HSE run on β-Si3N4 (P63/m), Y on Si's site, charge +1, spin 1, about Cs symmetry, nucleus: Si with 4 N at 1.73 to 1.75 Å, 3.32 Å from the atom with the most spin, mean of 2 alike (remark: the isotropic part lacks core polarization) finished: A_iso(²⁹Si) = 2.96 MHz, anisotropic part b of the silicon-29 hyperfine interaction (where A∥ = a + 2b) = -0.43 MHz
PBEsol on HSE06 geometries run on zinc blende Si₀.₅Ge₀.₅ (F-43m, no. 216), germanium–silicon divacancy (V_Ge–V_Si), an ordered alloy, charge -1, spin 1/2, about C1 symmetry, nucleus: Si with 3 Ge at 2.40 to 2.51 Å, 5.75 Å from the atom with the most spin (remark: the ground state is unsure; sensitive to the k-mesh; rough, as it's sensitive to the k-mesh; the isotropic part lacks core polarization) finished: A_iso(²⁹Si) = -9.05 MHz, anisotropic part b of the silicon-29 hyperfine interaction (where A∥ = a + 2b) = 0.57 MHz
DD-PBE0 on HSE06 geometries run on 4H-SiC (P63mc), Zn on Si's site, 4H polytype, charge -1, spin 1/2, on the hexagonal site of Si, about Cs symmetry, nucleus: Si with 4 C at 1.86 to 1.90 Å, 1.86 Å from the atom with the most spin, mean of 2 alike (remark: the isotropic part lacks core polarization) finished: A_iso(²⁹Si) = 23.1 MHz, anisotropic part b of the silicon-29 hyperfine interaction (where A∥ = a + 2b) = -0.73 MHz
DD-PBE0 on HSE06 geometries run on c-silicon, substitutional indium dopant (In_Si), charge 0, spin 1/2, about Cs symmetry, nucleus: Si with 4 Si at 2.35 to 2.36 Å, 6.14 Å from the atom with the most spin, mean of 2 alike (remark: the cell is far too small for this state; the isotropic part lacks core polarization) finished: A_iso(²⁹Si) = -1.59 MHz, anisotropic part b of the silicon-29 hyperfine interaction (where A∥ = a + 2b) = -3.00 MHz
r2SCAN on HSE06 geometries run on α-quartz silica (P3₂21, no. 154), magnesium incorporated on the silicon sublattice (Mg_Si), charge -1, spin 1/2, about C1 symmetry, nucleus: Si with 4 O at 1.60 to 1.65 Å, 1.65 Å from the atom with the most spin (remark: HSE06, which gave the structure, may spread the hole too far; the isotropic part lacks core polarization) finished: A_iso(²⁹Si) = 31.1 MHz, anisotropic part b of the silicon-29 hyperfine interaction (where A∥ = a + 2b) = -0.83 MHz
r2SCAN on HSE06 geometries run on orthorhombic Si₂N₂O (disilicon dinitride oxide) (Cmc2₁, no. 36), copper incorporated on the silicon sublattice (Cu_Si), charge -1, spin 1, about C1 symmetry, nucleus: Si with 1 O at 1.64 Å and 3 N at 1.69 to 1.74 Å, 3.08 Å from the atom with the most spin (remark: the isotropic part lacks core polarization) finished: A_iso(²⁹Si) = -2.20 MHz, anisotropic part b of the silicon-29 hyperfine interaction (where A∥ = a + 2b) = -0.90 MHz